{"compound": "monoclinic HfO2", "space_group": "P21/c", "system": "Sc on Hf's site next to interstitial Cu, charge -1, spin 1/2, about C1 symmetry, nucleus: O with 1 Cu at 1.94 Å, 2 Hf at 2.09 to 2.13 Å and 1 Sc at 2.14 Å, 1.94 Å from the atom with the most spin", "method": "PBEsol on HSE06 geometries", "remark": "this charge is never the stable one", "a_iso(¹⁷O) [MHz]": -20.5, "¹⁷O dipolar hyperfine coupling T (A∥ = a_iso + 2T) [MHz]": -10.8, "C_Q(¹⁷O) [MHz]": -2.56, "spin density integrated over the atom's Voronoi cell [electrons]": 0.068}
{"compound": "alpha-Al2O3", "system": "O-site C next to Al-site Zr, charge 0, spin 1/2, about C1 symmetry, nucleus: O with 3 Al at 1.84 to 1.98 Å and 1 Zr at 2.08 Å, 4.05 Å from the atom with the most spin", "method": "DD-PBE0 on HSE06 geometries", "a_iso(¹⁷O) [MHz]": -17.4, "¹⁷O dipolar hyperfine coupling T (A∥ = a_iso + 2T) [MHz]": -4.61, "C_Q(¹⁷O) [MHz]": 2.36, "spin density integrated over the atom's Voronoi cell [electrons]": 0.024}
{"compound": "monoclinic ZrO2", "space_group": "P21/c", "system": "Ge on Zr's site next to Mg on Zr's site, charge -1, spin 1/2, about C1 symmetry, nucleus: O with 3 Zr at 2.12 to 2.16 Å and 1 O at 2.14 Å, 2.14 Å from the atom with the most spin", "method": "r²SCAN on HSE06 geometries", "remark": "this charge is never the stable one; in a test radical the isotropic part was over 25% off the all-electron value", "a_iso(¹⁷O) [MHz]": -88.0, "¹⁷O dipolar hyperfine coupling T (A∥ = a_iso + 2T) [MHz]": -66.4}